wurtzite beryllium oxide, In_i diffusion, path: the lowest for long-range travel, charge +1
functional: r²SCAN
remark: a rival form or path lies close; it may have changed its form; not checked against measurements
hopping barrier for (001) biaxial strain of +2%: 2.263 eV